Calculated properties

tetragonal ZnLiCsTe2 (space group I-4m2) by r2SCAN -> theoretical energy band gap 2.03 eV
monoclinic Ca2Sr2I3Br5 (space group Cm) by r2SCAN+D3(BJ) -> orientationally averaged effective hole mass (harmonic average) 1.014 m_0, highest Γ-point phonon frequency of the simulation cell 210.7 cm^-1, mixing energy relative to SrCaI4 and SrCaBr4 in the P2/m structure 3.249 meV atom⁻¹
trigonal Sn2Ge7Si3 (space group P3m1) by PBEsol (remark: doubtful: differences from other cells or methods may come from unequal k-meshes, smearings or other settings) -> lowest ω_opt(Γ) (< 0 if imaginary) 35.70 cm^-1
Ba2BiNbO6 (space group C2/m) by r2SCAN+D3(BJ)-ATM -> ΔE_f -2.73 eV per atom
Li3AlP2 (space group Ibam) by HSE06 -> ΔE_f -0.77 eV per atom
ZnTe (space group F-43m), -0.5% biaxial strain in the (001) plane by mBEEF -> theoretical E_g (direct) 1.650 eV; vs experimental value: unstrained ZnTe (cubic, F-43m): band gap = 2.25 eV (300 K)
orthorhombic CdSr2AsSb (space group Cmc2_1), ε_biax = +1.5% in the (010) plane by HSE06 -> lowest ω_opt(Γ) (< 0 if imaginary) 50.89 cm^-1
trigonal TiSeTe (space group P-3m1) by HSE06+D3(BJ) (remark: without LO-TO splitting) -> highest phonon wavenumber at q = 0 (without LO–TO splitting) 338 cm^-1
Li3Tl (space group Fm-3m), +0.5% biaxial strain in the (111) plane by HISS -> density of states within about 0.2 eV of the Fermi energy 0.338 states/eV per atom, mean Fermi speed 9.882 10⁵ m/s, strain energy per atom 0.169 meV atom⁻¹, mean biaxial stress (tension positive) 0.315 GPa
Sr2AuAl (space group R3m), on the lattice of Sr2PdAl by vdW-DF2 -> density of states within about 0.2 eV of the Fermi energy 1.040 states/eV per atom, mean Fermi speed 3.107 10⁵ m/s
orthorhombic InHg2KSe4 (space group I222) by r2SCAN -> orientationally averaged effective hole mass (harmonic average) 1.318 m_0
monoclinic Y5C (space group C2/m) by SevenNet-l3i5 (machine-learned potential) -> mean atomic volume 27.8 Å3/atom
cubic LiIn3 (space group Pm-3m), constrained to the In3Ga lattice by TM (remark: doubtful: the k-mesh, or the interpolation on it, may be too coarse) -> density of states within about 0.2 eV of the Fermi energy 0.441 states/eV per atom, mean Fermi speed 10.80 10⁵ m/s
monoclinic ZnCdMg2Se2S2 (space group C2) by vdW-DF -> ΔE_f -1.15 eV per atom
tetragonal GaInSbAs (space group P4/nmm) by PET-MAD-S 1.6 (machine-learned potential) -> mean atomic volume 23.4 Å3/atom
cubic Rh6Mg2C (space group Fm-3m) by SCAN -> ΔE_f -0.32 eV per atom